Compound, Symmetry, System, Theory, Remark, Result
InGaZnO4 (indium gallium zinc oxide), P2/m, "Hf-vacancy pair (HfIn–VIn), ordered-cation model, ground-state structure for each q", DFT (r2SCAN), not checked against measurements, "lowest principal value of the elastic dipole (positive if it expands the crystal) (charge -2, Fermi level at the valence band top) -4.1 eV; middle principal value of the elastic dipole (positive if it expands the crystal) (charge -2, Fermi level at the valence band top) -1.5 eV; highest principal value of the elastic dipole (positive if it expands the crystal) (charge -2, Fermi level at the valence band top) -0.4 eV"
CuAu-I ordered InGaAs2, P-4m2, "vacancy of Ga next to interstitial H, an ordered alloy, in its lowest form at each charge", DD-r²SCAN, not checked against measurements, lowest principal value of the elastic dipole (positive if it expands the crystal) (charge 0) -4.2 eV; middle principal value of the elastic dipole (positive if it expands the crystal) (charge 0) -3.1 eV; highest principal value of the elastic dipole (positive if it expands the crystal) (charge 0) 1.8 eV
HfO2, Pca21, "interstitial C, in the lowest form on its migration path", hybrid DFT (HSE06), a rival form or path lies close; not checked against measurements, "lowest principal value of the elastic dipole (positive if it expands the crystal) (charge +4, Fermi level at the valence band top) 9.2 eV; middle principal value of the elastic dipole (positive if it expands the crystal) (charge +4, Fermi level at the valence band top) 22.1 eV; highest principal value of the elastic dipole (positive if it expands the crystal) (charge +4, Fermi level at the valence band top) 27.3 eV"
alpha-quartz SiO2, P3221, "Br on O's site, in its lowest form at each charge", DD-r²SCAN, not checked against measurements, "lowest principal value of the elastic dipole (positive if it expands the crystal) (charge +1, Fermi level at the valence band top) 1.2 eV; middle principal value of the elastic dipole (positive if it expands the crystal) (charge +1, Fermi level at the valence band top) 3.3 eV; highest principal value of the elastic dipole (positive if it expands the crystal) (charge +1, Fermi level at the valence band top) 10.4 eV"
wurtzite AlN, -, "Ru in an interstitial position (Ru_{i}), at the lowest point of the migration energy curve", DFT-PBEsol, a rival form or path lies close; not checked against measurements, "lowest principal value of the elastic dipole (positive if it expands the crystal) (charge +2, Fermi level at the valence band top) 11.2 eV; middle principal value of the elastic dipole (positive if it expands the crystal) (charge +2, Fermi level at the valence band top) 11.2 eV; highest principal value of the elastic dipole (positive if it expands the crystal) (charge +2, Fermi level at the valence band top) 18.5 eV"
3C-SiC, -, "Co in an interstitial position (Co_{i}), at the lowest point of the migration energy curve", DFT-PBEsol, not checked against measurements, lowest principal value of the elastic dipole (positive if it expands the crystal) (charge 0) 10.7 eV; middle principal value of the elastic dipole (positive if it expands the crystal) (charge 0) 11.3 eV; highest principal value of the elastic dipole (positive if it expands the crystal) (charge 0) 11.6 eV
diamond cubic Si, Fd-3m, "H in an interstitial position (H_{i}), most stable geometry for each charge state", DD-r²SCAN, -, "lowest principal value of the elastic dipole (positive if it expands the crystal) (charge -1, Fermi level at the valence band top) -1.1 eV; middle principal value of the elastic dipole (positive if it expands the crystal) (charge -1, Fermi level at the valence band top) 1.0 eV; highest principal value of the elastic dipole (positive if it expands the crystal) (charge -1, Fermi level at the valence band top) 1.0 eV"
MgO, Fm-3m, "N on O's site next to interstitial H, in its lowest form at each charge", hybrid DFT (HSE06), the pair may not be bound; not checked against measurements, "lowest principal value of the elastic dipole (positive if it expands the crystal) (charge -2, Fermi level at the valence band top) 16.5 eV; middle principal value of the elastic dipole (positive if it expands the crystal) (charge -2, Fermi level at the valence band top) 18.7 eV; highest principal value of the elastic dipole (positive if it expands the crystal) (charge -2, Fermi level at the valence band top) 19.8 eV"
beta-Si3N4, -, "substitutional Tc impurity at the Si site (TcSi), most stable geometry for each charge state", DD-r²SCAN, the supercell may bias an open shell's anisotropy; not checked against measurements, "lowest principal value of the elastic dipole (positive if it expands the crystal) (charge +1, Fermi level at the valence band top) 5.9 eV; middle principal value of the elastic dipole (positive if it expands the crystal) (charge +1, Fermi level at the valence band top) 13.7 eV; highest principal value of the elastic dipole (positive if it expands the crystal) (charge +1, Fermi level at the valence band top) 14.2 eV"
α-Al2O3, R-3c, "Ca on Al's site, in its lowest form at each charge", DFT (r2SCAN), the supercell may bias an open shell's anisotropy; not checked against measurements, "lowest principal value of the elastic dipole (positive if it expands the crystal) (charge +1, Fermi level at the valence band top) 16.9 eV; middle principal value of the elastic dipole (positive if it expands the crystal) (charge +1, Fermi level at the valence band top) 20.6 eV; highest principal value of the elastic dipole (positive if it expands the crystal) (charge +1, Fermi level at the valence band top) 24.6 eV"
HfZrO4, Pc, "interstitial H, an ordered alloy, in the lowest form on its migration path", DFT (r2SCAN), a rival form or path lies close; not checked against measurements, "lowest principal value of the elastic dipole (positive if it expands the crystal) (charge -1, Fermi level at the valence band top) -2.0 eV; middle principal value of the elastic dipole (positive if it expands the crystal) (charge -1, Fermi level at the valence band top) 5.9 eV; highest principal value of the elastic dipole (positive if it expands the crystal) (charge -1, Fermi level at the valence band top) 9.1 eV"
wurtzite GaN, P63mc, "substitutional Ge impurity at the N site (GeN), most stable geometry for each charge state", hybrid DFT (HSE06), not checked against measurements, "lowest principal value of the elastic dipole (positive if it expands the crystal) (charge -1, Fermi level at the valence band top) 23.1 eV; middle principal value of the elastic dipole (positive if it expands the crystal) (charge -1, Fermi level at the valence band top) 23.1 eV; highest principal value of the elastic dipole (positive if it expands the crystal) (charge -1, Fermi level at the valence band top) 26.6 eV"
bixbyite In2O3, -, "substitutional Re impurity at the In site (ReIn), most stable geometry for each charge state", DFT (r2SCAN), the supercell may bias an open shell's anisotropy; not checked against measurements, "lowest principal value of the elastic dipole (positive if it expands the crystal) (charge +2, Fermi level at the valence band top) -3.2 eV; middle principal value of the elastic dipole (positive if it expands the crystal) (charge +2, Fermi level at the valence band top) -2.7 eV; highest principal value of the elastic dipole (positive if it expands the crystal) (charge +2, Fermi level at the valence band top) -2.4 eV"
monoclinic ZrO2, -, "substitutional Sn impurity at the Zr site (SnZr), most stable geometry for each charge state", DD-r²SCAN, the supercell may bias an open shell's anisotropy; not checked against measurements, "lowest principal value of the elastic dipole (positive if it expands the crystal) (charge +1, Fermi level at the valence band top) -2.7 eV; middle principal value of the elastic dipole (positive if it expands the crystal) (charge +1, Fermi level at the valence band top) 0.7 eV; highest principal value of the elastic dipole (positive if it expands the crystal) (charge +1, Fermi level at the valence band top) 2.9 eV"
beta-Ga2O3, C2/m, "Ti-vacancy pair (TiGa–VGa), at the lowest point of the migration energy curve", DFT-PBEsol, not checked against measurements, "lowest principal value of the elastic dipole (positive if it expands the crystal) (charge -2, Fermi level at the valence band top) -7.2 eV; middle principal value of the elastic dipole (positive if it expands the crystal) (charge -2, Fermi level at the valence band top) 4.8 eV; highest principal value of the elastic dipole (positive if it expands the crystal) (charge -2, Fermi level at the valence band top) 8.8 eV"
BN, F-43m, "C-H pair (C_{B}–H_{i}), most stable geometry for each charge state", hybrid DFT (HSE06), not checked against measurements, "lowest principal value of the elastic dipole (positive if it expands the crystal) (charge +1, Fermi level at the valence band top) 0.3 eV; middle principal value of the elastic dipole (positive if it expands the crystal) (charge +1, Fermi level at the valence band top) 0.3 eV; highest principal value of the elastic dipole (positive if it expands the crystal) (charge +1, Fermi level at the valence band top) 30.9 eV"